Relaxed structures from a DFT study of the Sb vacancy at the Al core of the 30° Shockley partial in AlSb (F-43m)

They can include metastable forms and reference structures, such as a clean host or a free molecule. Learned potentials proposed many of the starting structures, and made any amorphous part.

The defect in the perfect supercell (Al288Sb287, charge -1), relaxed in r2SCAN:
575
Lattice="22.7057 -21.4071 0 22.7057 21.4071 0 0 0 17.4789" pbc="T T T"
Sb 22.693 -18.745 0
Al 25.215 -17.853 0.008
Sb 25.211 -15.181 0.015
Al 20.179 -14.273 0.004
Al 27.732 -14.295 0.027
Sb 20.184 -11.594 0.009
Sb 27.695 -11.632 0.042
Al 15.137 -10.7 0.003
Al 22.71 -10.703 0.014
Al 30.201 -10.749 0.048
Sb 30.306 -8.092 0.025
Sb 15.143 -8.023 0.005
Sb 22.735 -8.027 0.009
Al 10.09 -7.134 0
Al 17.67 -7.13 0.009
Al 25.272 -7.146 0.003
Sb 10.091 -4.457 0.003
Sb 17.666 -4.452 0.011
Sb 25.25 -4.468 0.004
Al 12.615 -3.561 0.008
Al 20.193 -3.565 0.009
Sb 5.04 -0.894 0.001
Sb 12.614 -0.885 0.013
Sb 20.186 -0.888 0.009
Al 7.563 0.001 0.008
Al 15.134 0.019 0.013
Al 22.713 -0.003 0.003
Sb 7.562 2.675 0.015
Sb 15.127 2.698 0.015
Sb 22.706 2.674 0.002
Al 10.085 3.57 0.024
Al 17.653 3.584 0.008
Sb 10.078 6.24 0.04
Sb 17.645 6.259 0.003
Al 12.582 7.168 0.026
Sb 12.556 9.84 0.054
Al 31.62 -3.753 2.042
Al 36.54 -7.179 2.07
Sb 36.559 -4.492 2.127
Al 39.072 -3.586 2.147
Sb 31.569 -1.026 2.122
Al 34.056 -0.037 2.145
Sb 18.808 13.392 2.077
Al 21.36 14.263 2.13
Al 21.435 -17.846 2.184
Sb 21.436 -15.169 2.191
Sb 29.003 -15.175 2.211
Al 16.395 -14.274 2.182
Al 23.959 -14.277 2.2
Sb 16.399 -11.595 2.188
Sb 23.951 -11.602 2.209
Sb 31.527 -11.608 2.223
Al 11.35 -10.703 2.182
Al 18.923 -10.7 2.194
Al 26.472 -10.715 2.223
Sb 34.036 -8.091 2.172
Sb 11.355 -8.025 2.186
Sb 18.935 -8.022 2.195
Sb 26.515 -8.041 2.199
Al 29.052 -7.168 2.199
Al 13.881 -7.131 2.192
Al 21.466 -7.136 2.195
Sb 6.303 -4.462 2.181
Sb 13.879 -4.454 2.194
Sb 21.456 -4.459 2.195
Sb 29.046 -4.496 2.169
Al 8.826 -3.567 2.188
Al 16.403 -3.558 2.196
Al 23.986 -3.576 2.188
Sb 1.25 -0.902 2.177
Sb 8.828 -0.891 2.193
Sb 16.397 -0.88 2.198
Sb 23.975 -0.898 2.188
Sb 39.092 -0.907 2.161
Al 3.773 -0.008 2.186
Al 11.351 0.005 2.199
Al 18.924 0.007 2.195
Al 26.504 -0.017 2.176
Al 41.612 -0.011 2.169
Sb 34.055 2.648 2.163
Sb 3.776 2.667 2.193
Sb 11.35 2.679 2.207
Sb 18.916 2.684 2.192
Sb 26.494 2.663 2.179
Sb 41.618 2.667 2.177
Al 29.021 3.547 2.17
Al 6.299 3.561 2.202
Al 13.868 3.589 2.204
Al 21.442 3.57 2.186
Al 36.575 3.553 2.168
Sb 21.435 6.246 2.181
Sb 29.013 6.228 2.175
Sb 36.578 6.234 2.176
Sb 13.856 6.266 2.208
Al 8.819 7.133 2.225
Al 23.961 7.131 2.178
Al 31.533 7.131 2.175
Al 16.375 7.169 2.178
Sb 16.353 9.848 2.15
Sb 23.954 9.808 2.171
Sb 31.532 9.809 2.178
Al 18.88 10.718 2.163
Al 26.479 10.696 2.173
Sb 26.479 13.373 2.168
Al 29.003 14.269 2.177
Sb 21.421 16.939 2.158
Al 23.948 17.828 2.17
Al 11.368 10.66 2.29
Sb 32.808 -4.495 4.327
Sb 40.352 -4.466 4.331
Al 35.325 -3.59 4.319
Sb 35.319 -0.909 4.337
Al 30.309 -0.071 4.311
Al 37.837 -0.009 4.346
Sb 30.288 2.622 4.338
Al 32.799 3.551 4.346
Sb 20.158 9.822 4.347
Sb 15.113 13.378 4.28
Sb 22.663 13.38 4.317
Al 17.633 14.262 4.317
Al 25.196 14.264 4.342
Al 20.166 17.833 4.346
Sb 22.699 -18.735 4.369
Al 25.222 -17.843 4.378
Sb 17.657 -15.164 4.369
Sb 25.223 -15.168 4.385
Al 20.179 -14.271 4.376
Al 27.746 -14.277 4.394
Sb 12.614 -11.596 4.366
Sb 20.179 -11.593 4.383
Sb 27.748 -11.604 4.401
Al 15.139 -10.7 4.373
Al 22.703 -10.703 4.393
Al 30.276 -10.722 4.406
Sb 15.149 -8.022 4.377
Sb 22.724 -8.027 4.386
Sb 30.276 -8.048 4.407
Al 32.797 -7.167 4.355
Al 10.087 -7.134 4.369
Al 17.677 -7.127 4.385
Al 25.255 -7.144 4.386
Sb 10.09 -4.458 4.373
Sb 25.253 -4.468 4.372
Sb 17.666 -4.448 4.385
Al 5.036 -3.573 4.364
Al 12.615 -3.562 4.379
Al 20.195 -3.565 4.382
Al 27.786 -3.591 4.357
Sb 5.039 -0.897 4.371
Sb 12.614 -0.886 4.385
Sb 20.186 -0.887 4.381
Sb 27.769 -0.914 4.358
Sb 42.88 -0.897 4.354
Al 7.563 -0.003 4.379
Al 15.136 0.015 4.385
Al 22.715 -0.004 4.375
Sb 7.564 2.671 4.387
Sb 15.129 2.691 4.391
Sb 22.704 2.674 4.373
Sb 37.839 2.67 4.355
Al 10.087 3.566 4.394
Al 17.652 3.585 4.375
Al 25.231 3.558 4.365
Al 40.361 3.565 4.362
Sb 10.085 6.237 4.405
Sb 25.223 6.236 4.364
Sb 32.796 6.232 4.356
Sb 17.642 6.262 4.364
Al 12.612 7.122 4.419
Al 20.168 7.145 4.362
Al 27.748 7.124 4.359
Al 35.318 7.132 4.361
Sb 27.743 9.803 4.36
Al 15.128 10.705 4.369
Al 22.684 10.703 4.352
Al 30.265 10.701 4.361
Sb 30.267 13.379 4.363
Sb 25.217 16.941 4.355
Al 22.697 21.402 4.363
Sb 12.619 9.784 4.466
Al 11.349 -10.702 6.55
Al 36.582 -7.137 6.479
Sb 36.584 -4.461 6.512
Al 31.554 -3.584 6.515
Al 39.103 -3.571 6.519
Sb 1.259 -0.893 6.548
Sb 31.547 -0.908 6.529
Sb 39.103 -0.892 6.531
Al 34.067 -0.008 6.522
Al 41.624 0 6.54
Sb 26.497 2.659 6.547
Sb 34.06 2.671 6.534
Sb 41.626 2.678 6.547
Al 29.027 3.534 6.528
Al 36.581 3.568 6.539
Sb 29.016 6.218 6.537
Sb 36.582 6.246 6.547
Al 23.956 7.134 6.547
Al 31.532 7.131 6.539
Sb 23.947 9.812 6.542
Sb 31.531 9.809 6.544
Al 18.912 10.706 6.546
Al 26.475 10.697 6.544
Sb 18.918 13.381 6.503
Sb 26.467 13.375 6.533
Al 21.436 14.269 6.522
Al 28.995 14.268 6.544
Sb 21.438 16.946 6.53
Al 23.96 17.837 6.541
Al 21.443 -17.837 6.555
Sb 21.444 -15.16 6.561
Sb 29.013 -15.163 6.579
Al 16.399 -14.267 6.554
Al 23.968 -14.269 6.57
Sb 16.401 -11.589 6.559
Sb 23.973 -11.593 6.576
Sb 31.537 -11.598 6.599
Al 18.926 -10.696 6.569
Al 26.501 -10.707 6.588
Sb 11.353 -8.025 6.554
Sb 18.947 -8.018 6.572
Sb 26.51 -8.031 6.582
Sb 34.065 -8.032 6.556
Al 13.879 -7.13 6.56
Al 21.483 -7.134 6.583
Al 29.035 -7.146 6.597
Sb 6.301 -4.462 6.55
Sb 13.879 -4.452 6.565
Sb 21.464 -4.457 6.567
Sb 29.031 -4.471 6.556
Al 8.825 -3.568 6.558
Al 16.401 -3.55 6.57
Al 23.996 -3.578 6.563
Sb 8.827 -0.892 6.565
Sb 16.393 -0.869 6.578
Sb 23.982 -0.9 6.558
Al 3.781 0 6.556
Al 11.35 0.006 6.571
Al 18.922 0.013 6.565
Al 26.512 -0.02 6.551
Sb 3.782 2.676 6.563
Sb 11.349 2.68 6.581
Sb 18.911 2.691 6.565
Al 6.305 3.57 6.571
Al 13.873 3.575 6.588
Al 21.439 3.574 6.557
Sb 13.871 6.245 6.607
Sb 21.428 6.252 6.553
Al 8.832 7.137 6.591
Al 16.392 7.142 6.563
Sb 16.392 9.815 6.555
Al 11.354 10.703 6.632
Sb 15.164 13.383 8.644
Sb 22.709 -18.726 8.74
Al 25.231 -17.833 8.748
Sb 17.665 -15.155 8.739
Al 20.189 -14.262 8.747
Sb 12.613 -11.59 8.736
Al 15.137 -10.697 8.742
Sb 15.145 -8.02 8.745
Al 10.085 -7.134 8.738
Sb 10.09 -4.456 8.743
Sb 32.818 -4.455 8.705
Sb 40.369 -4.454 8.705
Al 5.04 -3.567 8.736
Al 12.614 -3.559 8.75
Al 35.339 -3.564 8.704
Sb 5.044 -0.89 8.742
Sb 20.189 -0.884 8.748
Sb 27.769 -0.91 8.742
Sb 35.327 -0.886 8.709
Sb 42.891 -0.887 8.724
Al 0.001 0.004 8.733
Al 7.566 0.006 8.749
Al 22.717 -0.001 8.742
Al 30.293 -0.021 8.726
Al 37.847 0.007 8.716
Sb 22.707 2.676 8.739
Sb 30.282 2.659 8.725
Sb 37.846 2.684 8.724
Al 25.235 3.56 8.733
Al 32.798 3.571 8.716
Al 40.369 3.575 8.732
Sb 25.225 6.238 8.73
Sb 32.795 6.248 8.725
Al 20.167 7.144 8.744
Al 27.753 7.118 8.725
Al 35.319 7.14 8.731
Sb 20.158 9.82 8.744
Sb 27.745 9.8 8.726
Al 15.132 10.71 8.741
Al 22.686 10.702 8.733
Al 30.267 10.7 8.73
Sb 22.689 13.379 8.719
Sb 30.264 13.378 8.73
Al 17.672 14.277 8.691
Al 25.214 14.267 8.726
Sb 25.224 16.945 8.728
Al 20.183 17.843 8.717
Sb 25.234 -15.157 8.754
Al 27.758 -14.262 8.764
Sb 20.195 -11.585 8.752
Sb 27.767 -11.588 8.774
Al 22.724 -10.695 8.764
Al 30.297 -10.7 8.791
Sb 22.762 -8.019 8.773
Sb 30.311 -8.026 8.784
Al 17.672 -7.127 8.75
Al 25.309 -7.141 8.801
Al 32.827 -7.125 8.756
Sb 25.257 -4.465 8.756
Sb 17.669 -4.449 8.751
Al 20.197 -3.561 8.75
Al 27.787 -3.591 8.756
Sb 12.613 -0.881 8.757
Al 15.131 0.031 8.769
Sb 7.568 2.682 8.757
Sb 15.119 2.714 8.793
Al 10.089 3.584 8.765
Al 17.651 3.585 8.756
Sb 10.091 6.258 8.779
Sb 17.64 6.261 8.761
Al 12.612 7.162 8.792
Sb 12.607 9.833 8.83
Al 36.627 -7.137 10.821
Al 21.45 -17.828 10.924
Sb 21.456 -15.151 10.931
Sb 29.022 -15.148 10.95
Al 16.401 -14.263 10.922
Al 23.982 -14.256 10.941
Sb 16.402 -11.587 10.927
Sb 23.994 -11.579 10.947
Al 11.349 -10.702 10.921
Al 18.927 -10.695 10.933
Sb 11.352 -8.025 10.923
Sb 18.938 -8.018 10.935
Sb 34.11 -7.986 10.939
Al 13.878 -7.13 10.929
Al 21.468 -7.132 10.942
Sb 6.305 -4.459 10.921
Sb 13.879 -4.453 10.933
Sb 21.46 -4.455 10.936
Sb 29.059 -4.477 10.944
Sb 36.59 -4.448 10.888
Al 8.828 -3.561 10.928
Al 16.403 -3.557 10.936
Al 23.99 -3.572 10.938
Al 31.581 -3.594 10.913
Al 39.103 -3.557 10.886
Sb 1.261 -0.89 10.919
Sb 8.831 -0.883 10.935
Sb 16.399 -0.88 10.942
Sb 23.979 -0.894 10.929
Sb 31.557 -0.911 10.913
Sb 39.112 -0.879 10.899
Al 3.783 0.006 10.927
Al 11.353 0.019 10.942
Al 18.925 0.01 10.935
Al 26.507 -0.012 10.926
Al 34.064 0.02 10.887
Al 41.632 0.009 10.908
Sb 3.788 2.683 10.934
Sb 18.918 2.686 10.936
Sb 26.496 2.666 10.92
Sb 34.059 2.693 10.901
Sb 41.634 2.687 10.917
Al 29.023 3.549 10.917
Al 6.31 3.583 10.942
Al 21.445 3.57 10.927
Al 36.584 3.576 10.909
Sb 21.437 6.247 10.925
Sb 29.014 6.229 10.915
Sb 36.583 6.253 10.916
Al 23.962 7.132 10.918
Al 31.534 7.132 10.914
Al 16.369 7.168 10.945
Sb 23.957 9.81 10.915
Sb 31.531 9.81 10.916
Al 18.882 10.713 10.93
Al 26.483 10.696 10.913
Sb 18.894 13.389 10.902
Sb 26.48 13.374 10.913
Al 21.422 14.27 10.906
Al 29.004 14.271 10.918
Sb 21.442 16.948 10.904
Al 23.963 17.84 10.913
Sb 31.558 -11.565 10.984
Al 26.525 -10.686 10.966
Al 34.085 -10.651 11.04
Sb 26.628 -8.012 10.99
Sb 11.35 2.698 10.953
Al 13.853 3.647 10.98
Sb 13.824 6.345 11.033
Al 8.835 7.171 10.963
Sb 16.349 9.84 10.959
Al 29.216 -7.152 11.069
Al 22.705 -21.4 13.103
Sb 22.712 -18.721 13.11
Al 25.235 -17.823 13.118
Sb 17.665 -15.151 13.107
Sb 25.248 -15.144 13.125
Al 20.188 -14.262 13.114
Al 27.775 -14.238 13.136
Sb 12.614 -11.593 13.106
Sb 20.19 -11.586 13.117
Sb 27.804 -11.558 13.144
Al 15.138 -10.699 13.112
Al 22.716 -10.697 13.124
Sb 15.143 -8.022 13.114
Sb 22.74 -8.021 13.123
Al 10.088 -7.133 13.109
Al 17.67 -7.129 13.119
Al 25.277 -7.144 13.13
Sb 10.091 -4.456 13.113
Sb 17.666 -4.452 13.12
Sb 25.257 -4.465 13.12
Sb 32.868 -4.47 13.086
Sb 40.366 -4.446 13.07
Al 5.042 -3.565 13.106
Al 12.615 -3.56 13.117
Al 20.193 -3.564 13.12
Al 27.791 -3.587 13.126
Al 35.338 -3.485 13.063
Sb 5.047 -0.887 13.111
Sb 12.614 -0.883 13.123
Sb 20.188 -0.887 13.119
Sb 27.768 -0.908 13.11
Sb 42.889 -0.885 13.095
Sb 35.335 -0.827 13.069
Al 7.57 0.015 13.119
Al 15.134 0.021 13.124
Al 22.715 -0.001 13.114
Al 30.3 -0.038 13.109
Al 37.858 0.024 13.083
Sb 30.285 2.647 13.102
Sb 7.575 2.694 13.127
Sb 15.129 2.7 13.133
Sb 22.707 2.676 13.111
Sb 37.852 2.697 13.094
Al 10.096 3.606 13.136
Al 17.654 3.587 13.121
Al 25.234 3.561 13.106
Al 32.799 3.562 13.096
Al 40.373 3.581 13.101
Sb 25.227 6.238 13.103
Sb 32.796 6.241 13.099
Sb 17.643 6.263 13.121
Al 20.17 7.142 13.109
Al 27.752 7.125 13.101
Al 35.319 7.136 13.103
Sb 20.163 9.818 13.105
Sb 27.747 9.804 13.1
Al 22.688 10.703 13.1
Al 30.269 10.701 13.102
Al 15.042 10.758 13.133
Sb 15.091 13.424 13.056
Sb 22.683 13.38 13.095
Sb 30.27 13.379 13.103
Al 17.618 14.29 13.083
Al 25.211 14.267 13.098
Sb 25.224 16.946 13.099
Al 20.18 17.845 13.086
Al 30.338 -10.632 13.185
Sb 30.668 -7.968 13.247
Sb 10.093 6.287 13.153
Al 12.555 7.348 13.229
Al 33.461 -7.096 13.416
Sb 12.457 10.083 13.404
Al 35.975 -7.097 14.859
Sb 36.555 -4.471 15.211
Al 39.077 -3.589 15.247
Al 21.439 -17.841 15.294
Sb 21.444 -15.163 15.299
Sb 29.02 -15.146 15.322
Al 16.398 -14.269 15.293
Al 23.968 -14.269 15.306
Sb 16.4 -11.591 15.297
Sb 23.972 -11.593 15.308
Al 11.351 -10.703 15.291
Al 18.925 -10.698 15.302
Al 26.499 -10.703 15.315
Sb 11.354 -8.025 15.294
Sb 18.936 -8.021 15.303
Sb 26.56 -8.03 15.302
Al 29.12 -7.18 15.295
Al 13.879 -7.131 15.299
Al 21.467 -7.135 15.305
Sb 6.304 -4.46 15.291
Sb 13.879 -4.454 15.302
Sb 21.457 -4.458 15.304
Sb 29.061 -4.494 15.296
Al 31.613 -3.654 15.295
Al 8.828 -3.564 15.297
Al 16.402 -3.557 15.305
Al 23.987 -3.574 15.3
Sb 31.562 -0.957 15.289
Sb 1.257 -0.893 15.288
Sb 8.829 -0.887 15.302
Sb 16.398 -0.879 15.307
Sb 23.977 -0.897 15.298
Sb 39.09 -0.906 15.267
Al 3.78 0.003 15.295
Al 11.352 0.012 15.307
Al 18.924 0.009 15.303
Al 26.505 -0.014 15.293
Al 34.062 -0.009 15.275
Al 41.612 -0.008 15.279
Sb 3.786 2.681 15.302
Sb 11.349 2.688 15.315
Sb 18.918 2.685 15.303
Sb 26.495 2.665 15.29
Sb 34.059 2.67 15.281
Sb 41.622 2.671 15.286
Al 29.022 3.547 15.285
Al 6.308 3.584 15.31
Al 13.863 3.607 15.311
Al 21.443 3.571 15.296
Al 36.58 3.565 15.283
Sb 21.437 6.247 15.293
Sb 29.015 6.228 15.285
Sb 36.581 6.244 15.288
Sb 13.852 6.288 15.323
Al 23.962 7.132 15.287
Al 31.534 7.131 15.285
Al 8.84 7.168 15.342
Al 16.378 7.172 15.305
Sb 16.352 9.844 15.294
Sb 23.956 9.809 15.283
Sb 31.533 9.809 15.287
Al 18.88 10.71 15.282
Al 26.481 10.697 15.284
Sb 18.872 13.385 15.264
Sb 26.479 13.375 15.283
Al 21.404 14.269 15.277
Al 29.004 14.27 15.288
Sb 21.432 16.945 15.274
Al 23.956 17.836 15.283
Sb 31.537 -11.567 15.377
Al 33.818 -10.144 15.731
Al 32.979 -7.778 17.175
Sb 14.828 13.436 17.186
Sb 32.874 -4.85 17.342
Sb 40.324 -4.478 17.436
Al 35.275 -3.652 17.404
Sb 35.303 -0.954 17.445
Al 17.44 14.254 17.359
Sb 17.655 -15.17 17.477
Sb 12.613 -11.595 17.477
Al 5.037 -3.57 17.475
Al 27.784 -3.596 17.466
Sb 27.768 -0.915 17.473
Sb 42.87 -0.909 17.462
Al 30.3 -0.041 17.461
Al 37.82 -0.033 17.453
Sb 30.283 2.644 17.468
Sb 37.832 2.652 17.464
Al 25.232 3.56 17.474
Al 32.797 3.56 17.465
Al 40.354 3.557 17.471
Sb 25.226 6.238 17.472
Sb 32.795 6.238 17.47
Al 20.17 7.144 17.476
Al 27.751 7.125 17.469
Al 35.318 7.134 17.473
Sb 20.158 9.819 17.465
Sb 27.747 9.803 17.469
Al 22.684 10.7 17.465
Al 30.269 10.701 17.472
Al 15.054 10.775 17.455
Sb 22.68 13.377 17.455
Sb 30.271 13.378 17.473
Al 25.208 14.266 17.465
Sb 25.22 16.942 17.467
Al 20.147 17.818 17.453
Al 22.688 21.393 17.471
